Simulation summary

Q: What does harmonic transition-state theory on RPBE//rev-vdW-DF2 give for the CoCl₂ + SiI₃ → CoCl + SiClI₃ reaction with all species adsorbed on Co/Si-terminated CoSi(100) (remark: an adsorbate has partly split; only an estimate, as no saddle converged; further bonds break past the saddle)?
A: The log10 of the backward rate constant in s⁻¹ (300 °C, per site at unit coverages) is 12.3.

Task: estimate the harmonic transition-state theory on RPBE//rev-vdW-DF2 result for the reaction SiHCl3* → SiHCl2* + Cl* on Ir(111) (remark: it probably has a faster way to split; the saddle is mainly another motion than the bond's breaking).
Answer: log10 of the backward rate constant in s⁻¹ (300 °C, per site at unit coverages) -3.1 and log10 of the reaction probability per collision from the gas (300 °C) -16.4

Task: estimate the harmonic transition-state theory on rev-vdW-DF2 result for SiCl₃I* decomposition to SiCl₂I* + Cl* on the Si termination of C49-TiSi₂(021) in the a < c < b cell setting (remark: this method missed its lab check on barriers; the surface itself rearranges; a bond is so stretched that an adsorbate may be little more than its pieces).
Answer: log10 of the backward rate constant in s⁻¹ (300 °C, per site at unit coverages) -3.4

Task: estimate the harmonic transition-state theory on RPBE//rev-vdW-DF2 result for the dissociation of adsorbed SiHCl₃ into adsorbed SiCl₃ and H on Rh(211) (remark: it probably has a faster way to split; further bonds break past the saddle).
Answer: log10 of the backward rate constant in s⁻¹ (300 °C, per site at unit coverages) -0.4 and log10 of the reaction probability per collision from the gas (300 °C) -6.7

Q: What does harmonic transition-state theory on RPBE//rev-vdW-DF2 give for the reaction Si3H8* → SiH3SiHSiH3* + H* on Si-terminated tetragonal MoSi2(112) precovered with 12.1 O per nm² (1.24 nm² cell) (remark: the surface itself rearranges; the layer has a lower arrangement that the search missed; may include a further rebuilding of the surface)?
A: The log10 of the backward rate constant in s⁻¹ (300 °C, per site at unit coverages) is 3.6.

Task: estimate the harmonic transition-state theory on RPBE//rev-vdW-DF2 result for the reaction Br2* → 2 Br* on Al-terminated Al3Ti(110) (remark: no saddle, as the path falls straight to the products; a reactant or product has no intact minimum).
Answer: log10 of the backward rate constant in s⁻¹ (300 °C, per site at unit coverages) -5.9

Task: estimate the harmonic transition-state theory on optB88-vdW//rev-vdW-DF2 result for SiI₃N(C(CH₃)(NCH(CH₃)₂))(CH(CH₃)₂)* → SiI₂N(C(CH₃)(NCH(CH₃)₂))(CH(CH₃)₂)* + I* on Si-terminated CoSi₂(111) (remark: the same calculation in rev-vdW-DF2 missed its lab check on barriers).
Answer: log10 of the backward rate constant in s⁻¹ (300 °C, per site at unit coverages) -5.8 and log10 of the reaction probability per collision from the gas (300 °C) -3.5

Q: What does harmonic transition-state theory on RPBE//rev-vdW-DF2 give for the dissociation of Al(CH₃CH(CH₂)CH₃)2(Me-amd)* into Al(CH₃CH(CH₂)CH₃)(Me-amd)* and CH₃CH(CH₂)CH₃* on Al/Sc-terminated Al₃Sc(111) (Me-amd: N,N'-dimethylacetamidinate)?
A: The log10 of the backward rate constant in s⁻¹ (300 °C, per site at unit coverages) is -2.3 and the log10 of the reaction probability per collision from the gas (300 °C) is -22.2.

Q: What does harmonic transition-state theory on optB88-vdW//rev-vdW-DF2 give for the reaction SiH3I* → SiH3* + I* on Si/Ti-terminated Ti5Si3(0001) (remark: the same calculation in rev-vdW-DF2 missed its lab check on barriers; the program warned about an electronic state; it probably has a faster way to split)?
A: The log10 of the backward rate constant in s⁻¹ (300 °C, per site at unit coverages) is -4.3 and the log10 of the reaction probability per collision from the gas (300 °C) is 0.0.

Q: What does harmonic transition-state theory on rev-vdW-DF2 give for the reaction TiI4* + H* → TiI3* + HI* on N/Ti-terminated TiN(100) (remark: this method missed its lab check on barriers; a lower path, on which other bonds change too, may exist; DFT didn't follow the whole path)?
A: The log10 of the backward rate constant in s⁻¹ (300 °C, per site at unit coverages) is 6.8.

Task: estimate the harmonic transition-state theory on r²SCAN+rVV10//rev-vdW-DF2 result for the reaction cyclo[C(CCH)CCHCHCHCH]* → cyclo[C(C)CCHCHCHCH]* + CH* on Mo(110) precovered with 10.7 O per nm² (1.12 nm² cell) (remark: the same calculation in rev-vdW-DF2 missed its lab check on clean surfaces' barriers; the layer has a lower arrangement that the search missed; the barrier may be too high, as the path starts above the reactants' lowest state; the layer rearranges into a higher form than its reference, and a lower one may exist).
Answer: log10 of the backward rate constant in s⁻¹ (300 °C, per site at unit coverages) -1.4

Task: estimate the harmonic transition-state theory on r²SCAN+rVV10//rev-vdW-DF2 result for the reaction Si₂H₆(a) → SiH₃SiH₂(a) + H(a) on δ-Ni₂Si(100), Ni termination, b < a < c axis convention (remark: the same calculation in rev-vdW-DF2 missed its lab check on barriers; a bond is so stretched that an adsorbate may be little more than its pieces; it probably has a faster way to split).
Answer: log10 of the backward rate constant in s⁻¹ (300 °C, per site at unit coverages) 11.7

Task: estimate the harmonic transition-state theory on RPBE//rev-vdW-DF2 result for the Al(CH₃)₃Cl + Rh(CO)₂ → Al(CH₃)₂Cl + Rh(CH₃)(CO)₂ reaction with all species adsorbed on Al/Rh-terminated RhAl(110).
Answer: log10 of the backward rate constant in s⁻¹ (300 °C, per site at unit coverages) 6.5

Q: What does harmonic transition-state theory on optB88-vdW//rev-vdW-DF2 give for the reaction HCl* → Cl* + H* on N-terminated ε-TaN(10-11) (remark: the same calculation in rev-vdW-DF2 missed its lab check on barriers; no saddle, as the path falls straight to the products; a reactant or product has no intact minimum)?
A: The log10 of the backward rate constant in s⁻¹ (300 °C, per site at unit coverages) is -9.5.

Q: What does harmonic transition-state theory on optB88-vdW//rev-vdW-DF2 give for NH₃* + Cl* → NH₂* + HCl* on Si-terminated RhSi(011) (MnP-type, b < a < c) (remark: the same calculation in rev-vdW-DF2 missed its lab check on barriers)?
A: The log10 of the backward rate constant in s⁻¹ (300 °C, per site at unit coverages) is 12.5.

Task: estimate the harmonic transition-state theory on RPBE//rev-vdW-DF2 result for the reaction Al(CH3)2* + CuI* → Al(CH3)2I* + Cu* on Al-terminated θ-CuAl2(001) (remark: the surface itself rearranges).
Answer: log10 of the backward rate constant in s⁻¹ (300 °C, per site at unit coverages) 5.8

Q: What does harmonic transition-state theory on RPBE//rev-vdW-DF2 give for the reaction CuCl* + Zn* → ZnCl* + Cu* on Cu(111) (remark: the saddle is only one stage's, and another may be higher; DFT didn't follow the whole path)?
A: The log10 of the backward rate constant in s⁻¹ (300 °C, per site at unit coverages) is 8.7.

Task: estimate the harmonic transition-state theory on optB88-vdW//rev-vdW-DF2 result for the dissociation of adsorbed BHOH into adsorbed BOH and H on Ru(0001) (remark: the same calculation in rev-vdW-DF2 missed its lab check on barriers).
Answer: log10 of the backward rate constant in s⁻¹ (300 °C, per site at unit coverages) 10.9

Q: What does harmonic transition-state theory on RPBE//rev-vdW-DF2 give for the conversion of the adsorbed aluminum complex Al(acac)Cl₂ to AlCl₂* and acac* on IrAl(110) terminated by a plane of aluminum and iridium atoms (acac: acetylacetonate)?
A: The log10 of the backward rate constant in s⁻¹ (300 °C, per site at unit coverages) is 10.7 and the log10 of the reaction probability per collision from the gas (300 °C) is -14.4.

Q: What does harmonic transition-state theory on RPBE//rev-vdW-DF2 give for AlH₂Cl_ad → AlH₂_ad + Cl_ad on Al-terminated γ-TiAl (110)?
A: The log10 of the backward rate constant in s⁻¹ (300 °C, per site at unit coverages) is 11.7 and the log10 of the reaction probability per collision from the gas (300 °C) is 0.0.

Task: estimate the harmonic transition-state theory on rev-vdW-DF2 result for cyclo[CH(SiI₂)CHCHCHCH](ads) → C5H5(ads) + SiI₂(ads) over Ni/Si-terminated NiSi (111) (remark: this method missed its lab check on barriers; the surface itself rearranges; a bond is so stretched that an adsorbate may be little more than its pieces).
Answer: log10 of the backward rate constant in s⁻¹ (300 °C, per site at unit coverages) 4.7

Q: What does harmonic transition-state theory on RPBE//rev-vdW-DF2 give for the reaction Si2H6* → SiH3SiH2* + H* on Si-terminated TaSi2(10-12) (remark: it probably has a faster way to split; the saddle is mainly another motion than the bond's breaking; further bonds break past the saddle)?
A: The log10 of the backward rate constant in s⁻¹ (300 °C, per site at unit coverages) is 9.1 and the log10 of the reaction probability per collision from the gas (300 °C) is -1.3.

Task: estimate the harmonic transition-state theory on RPBE//rev-vdW-DF2 result for the dissociation of adsorbed CH₃NCH₂ into adsorbed CH₂NCH₂ and H on Mo/N-terminated β-Mo₂N(001) (remark: the program warned about an electronic state).
Answer: log10 of the backward rate constant in s⁻¹ (300 °C, per site at unit coverages) 6.3

Task: estimate the harmonic transition-state theory on rev-vdW-DF2 result for the WOCl₄* + SiCl₃* → WOCl₃* + SiCl₄* step on the (112) surface of tetragonal WSi₂ with Si termination (remark: this method missed its lab check on barriers; the surface itself rearranges; a lower path, on which other bonds change too, may exist; the barrier may be far too high, as the path may not begin at the reactant's lowest pose; further bonds break past the saddle).
Answer: log10 of the backward rate constant in s⁻¹ (300 °C, per site at unit coverages) -5.8

Task: estimate the harmonic transition-state theory on optB88-vdW//rev-vdW-DF2 result for Al–amidinate cleavage in adsorbed [MeC(NMe)2]AlI yielding surface-bound AlI and MeC(NMe)2 fragments on Al/Co-terminated CoAl(110) (Me-amd: N,N'-dimethylacetamidinate) (remark: the same calculation in rev-vdW-DF2 missed its lab check on barriers; the barrier may be far too high, as the path may not begin at the reactant's lowest pose).
Answer: log10 of the backward rate constant in s⁻¹ (300 °C, per site at unit coverages) 10.4

Task: estimate the harmonic transition-state theory on r²SCAN+rVV10//rev-vdW-DF2 result for Ru(C₂H₅)Cl₃* → RuCl₃* + C₂H₅* on Al-terminated RuAl(100) (remark: the same calculation in rev-vdW-DF2 missed its lab check on barriers; a bond is so stretched that an adsorbate may be little more than its pieces).
Answer: log10 of the backward rate constant in s⁻¹ (300 °C, per site at unit coverages) 3.5

Q: What does harmonic transition-state theory on r²SCAN+rVV10//rev-vdW-DF2 give for the surface reaction TaCl₅(ads) + AlI₃(ads) → AlClI₃(ads) + TaCl₄(ads) on Al-terminated Al₃Ta(110) (remark: the same calculation in rev-vdW-DF2 missed its lab check on barriers; a bond is so stretched that an adsorbate may be little more than its pieces; the program warned about an electronic state; the path may rise further; a much lower path may exist; only an estimate, as no saddle converged; further bonds break past the saddle)?
A: The log10 of the backward rate constant in s⁻¹ (300 °C, per site at unit coverages) is -4.9.